Computed values

Compound, Symmetry, Method, Result
YPd₄Zn₈, "I4/mmm, no. 139", r²SCAN, mean Bader charge on yttrium atoms 1.75 e; mean Bader charge on palladium atoms -0.74 e; mean Bader charge on zinc atoms 0.15 e
RbSr2IO6, R-3, r²SCAN, mean Bader charge on rubidium atoms 0.85 e; mean Bader charge on strontium atoms 1.65 e; mean Bader charge on iodine atoms 3.63 e; mean Bader charge on oxygen atoms -1.30 e
Pt₄Cu₃Ga, "I4/mmm, no. 139", r²SCAN, mean Bader charge on platinum atoms -0.52 e; mean Bader charge on copper atoms 0.39 e; mean Bader charge on gallium atoms 0.93 e
TiSn₄O₁₀, "P1̄, no. 2", r²SCAN, mean Bader charge on titanium atoms 2.41 e; mean Bader charge on tin atoms 2.62 e; mean Bader charge on oxygen atoms -1.29 e
Ca₂Pd₅Au₅, "Pmmm, no. 47", r²SCAN, mean Bader charge on calcium atoms 1.52 e; mean Bader charge on palladium atoms -0.20 e; mean Bader charge on gold atoms -0.41 e
NaCuI₂Br₆, "P1̄, no. 2", r2SCAN+rVV10, mean Bader charge on sodium atoms 0.87 e; mean Bader charge on copper atoms 0.81 e; mean Bader charge on iodine atoms 0.25 e; mean Bader charge on bromine atoms -0.36 e
KAlPo₂, "I4/mcm, no. 140", r2SCAN+rVV10, mean Bader charge on potassium atoms 0.78 e; mean Bader charge on aluminum atoms 1.77 e; mean Bader charge on polonium atoms -1.27 e
TaOF3, P42/mnm, r2SCAN+rVV10, mean Bader charge on tantalum atoms 3.18 e; mean Bader charge on oxygen atoms -1.18 e; mean Bader charge on fluorine atoms -0.67 e
LaBN₂, "P1̄, no. 2", r²SCAN, mean Bader charge on lanthanum atoms 1.97 e; mean Bader charge on boron atoms 2.21 e; mean Bader charge on nitrogen atoms -2.09 e
La₂CuSe₄, "P2₁/m, no. 11", r2SCAN+rVV10, mean Bader charge on lanthanum atoms 1.83 e; mean Bader charge on copper atoms 0.34 e; mean Bader charge on selenium atoms -1.00 e
RbSnPSe₄, "P2₁/m, no. 11", r2SCAN+rVV10, mean Bader charge on rubidium atoms 0.82 e; mean Bader charge on tin atoms 1.02 e; mean Bader charge on phosphorus atoms 0.55 e; mean Bader charge on selenium atoms -0.60 e
PbZrO₃ (PZO), "P4mm, no. 99", r²SCAN, mean Bader charge on lead atoms 1.39 e; mean Bader charge on zirconium atoms 2.65 e; mean Bader charge on oxygen atoms -1.35 e